Calculated properties

At the HSE06 on r2SCAN geometries level, an O atom (bonded to 1 In, 1 Ga and 1 Zn at 1.86 to 2.11 Å) in amorphous InGaZnO4 of low density (5.24 g/cm³) (defect-free, quenched sample 8) (remark: such values missed their lab check; a learned potential made the glass) shows a C_Q (e²qQ/h) of ¹⁷O of 3.33 MHz.
At the DFT-r2SCAN level, an O atom (bonded to 3 In and 1 Zn at 1.96 to 2.18 Å) in amorphous In-Ga-Zn oxide (In:Ga:Zn = 3:1:2) (defect-free, quenched sample 6) (remark: such values missed their lab check; a learned potential made the glass) shows a C_Q (e²qQ/h) of ¹⁷O of -0.93 MHz and a η (EFG) of 0.27.
At the LAK on r2SCAN geometries level, an O atom (bonded to 1 Ga and 2 Zn at 1.83 to 2.00 Å) in amorphous In-Ga-Zn oxide (In:Ga:Zn = 1:2:1) (defect-free, quenched sample 4) (remark: such values missed their lab check; a learned potential made the glass) shows a C_Q (e²qQ/h) of ¹⁷O of 3.78 MHz.
According to LAK on r2SCAN geometries, an O atom (bonded to 3 In and 1 Zn at 1.95 to 2.38 Å) in In-Ga-Zn oxide (amorphous, 10:1:1 metal atomic ratio) (defect-free quenched configuration #4) (remark: such values missed their lab check; a learned potential made the glass) has a C_Q (e²qQ/h) of ¹⁷O of 2.33 MHz.